Calculated properties

monoclinic SrCaSiO$_4$ (No. 11), substitutional aluminum on the silicon site, site fraction 1/4
functional: DFT-r2SCAN
net spin moment of the cell: 1 μB
largest spin moment on one atom: 0.611 μB

tetragonal CoPt$_4$Ni (110) (No. 123), 3.8 Å thick film
functional: DFT-HSE06
remark: doubtful: it includes the strain energy of another functional's geometry
surface energy: 2.2 J/m²